Compound, Symmetry, Case, Method, Remark, Result
bcc Nb, No. 229, V_Nb-mediated Mg_Nb diffusion, DFT (r2SCAN), -, migration barrier for 3D diffusion 0.56 eV; highest saddle-point energy for solute jumps 0.27 eV; activation energy for diffusion 3.03 eV; E_f^vac 2.82 eV; solute-vacancy binding energy (positive when binding is favorable) 0.35 eV
GaYS3, No. 40, "S-site N, site 4b at 0.25 0.28 0.23", r2SCAN+rVV10 with HSE06 band edges, further charges may be stable, number of unpaired electrons (q = +3) 0.00; number of unpaired electrons (q = 0) 1; number of unpaired electrons (q = -1) 0.00
FeMnLa3S7, No. 173, "(10-10)-oriented surface, terminated by S over S and La, from the bulk band edges", DFT (r2SCAN), -, CBM depth below vacuum 4.42 eV
HfGe2O6, No. 15, "(100)-oriented surface, terminated by O over O and Ge, from the bulk band edges", DFT (r2SCAN), -, CBM depth below vacuum 3.69 eV